At the r2SCAN+rVV10 level, HfCl<sub>2</sub> in P2<sub>1</sub>/m shows an effective mass of electrons of 0.63 m0.
According to r2SCAN+rVV10, C<sub>28</sub>H<sub>46</sub>Ni in P-1 has an effective mass of electrons of 20.00 m0.